Calculated properties

crystal	symmetry	case	method	result
Ba₂LaAu	P4mm	-	PET-MAD-S 1.6 (machine-learned potential)	C44 7.38 GPa; Poisson's ratio from the Hill-averaged bulk and shear moduli 0.319; isotropic aggregate VP 2.175 km s⁻¹; shear sound speed (polycrystalline) 1.122 km s⁻¹; Debye temperature (elastic) 108.3 K
Cd₆SSe₄Te	C2	-	DFT-LDA	calculated band gap 0.3 eV
TlCuF3	I4/mcm	neutral Tl vacancy, 30-atom cell	r2SCAN meta-GGA	N(E) within ~0.4 eV of EF 0.271 states/eV per atom
In₂Ga₃N₃As₂(010) slab	Cm	t_film = 5.4 Å	HISS	ionisation energy 5.9 eV
HgSbP	P3m1	(11-20) surface, 9.6 Å film	DFT (PBEsol)	average nearest-neighbour interatomic distance 2.573 Å; distance between the top and bottom atomic planes of the slab 8.089 Å; closest atom–atom distance 2.455 Å
PdNb₂Se₆	C2/m	-	r²SCAN+rVV10	cell volume per atom 22 Å³ per atom
Nb2B3	Cmcm	(001) surface, 9.3 Å film	HSE12s	N(E) within ~0.2 eV of EF 0.240 states/eV per atom
Co₃AuN	Pm-3m	-	r2SCAN meta-GGA	net magnetic moment μ 1.0 Bohr magnetons per atom
CuCoNiS₄	Imma	neutral Ni-on-S antisite (NiS) (next to 1 Co, 1 Cu and 2 Ni), supercell of 28 atoms	DFT-LDA	N(E) within ~0.4 eV of EF 0.505 states/eV per atom
Pd₃CuO₆	R3	neutral Cu-on-Pd antisite (CuPd) (site 1 of 3), supercell of 40 atoms	r2SCAN meta-GGA	mean radial shift ⟨Δr⟩ of the defect's first neighbours (negative if inward) -0.011 Å; largest displacement magnitude among host-lattice atoms 0.145 Å
RuRhCo	P3m1	Mn on the Rh site (MnRh), 1 in every 9 substituted	r2SCAN meta-GGA	N(E) within ~0.4 eV of EF 1.129 states/eV per atom; spin polarisation near the Fermi level -13.80 %; max. atomic spin moment ms 3.510 μB
BaInCrF₆	P3m1	neutral In-on-Ba antisite (InBa), supercell of 54 atoms	DFT (PBEsol)	calculated max. energy gap near EF 2.096 eV; calculated ε(lowest unoccupied) − ε(highest occupied) 0.000 eV
In5GaP2Sb4	P1	Cd substituting for In (site 3 of 5), 1 in 10	r²SCAN+SOC	N(E) within ~0.4 eV of EF 0.165 states/eV per atom
YPd4Zn8	C2/m	Cd substituting for Zn (12-fold site), 1 in 16	AM05	N(E) within ~0.4 eV of EF 0.440 states/eV per atom
Ti₂Se₃	P2₁/m	-	DFT (PBEsol)	Debye temperature (elastic) 325.1 K
Zr₂RhNi₆	C2/m	-	DFT (PBEsol)	ΔEf -0.4 eV atom⁻¹